First-principles data

bilayer MoSSe in AbA/AbA stacking with the Se planes facing (bottom layer S-Mo-Se, top layer Se-Mo-S, read upward) (at -4% biaxial strain, sites lettered from the bottom, anions in capitals) was studied in r²SCAN+rVV10 (remark: not checked against measurements), where its energy relative to AbA BcB stacking equals 55.48 meV per unit cell and its distance from the top atomic plane of the lower layer to the bottom atomic plane of the upper layer equals 3.870 Å.
a bilayer of H-MoSeTe (Se-Mo-Te from the bottom) with its upper layer shifted 5/12 of the cell's long diagonal from AbA AbA stacking (sites lettered from the bottom, anions in capitals, AbA BcB is at 1/3) was studied in r²SCAN+rVV10 (remark: not checked against measurements), where its energy relative to AbA BcB stacking equals 10.89 meV per unit cell, its distance from the top atomic plane of the lower layer to the bottom atomic plane of the upper layer equals 3.450 Å and its ΔV (top vacuum − bottom vacuum) equals 1396.2 mV.